Computed values

crystal; symmetry; functional; volume [Å3/atom]
Ti2AuBe2; P4/mbm; PBEsol; 12.9
Li2S4SiSn; I-42m, #121; HSE06; 19.8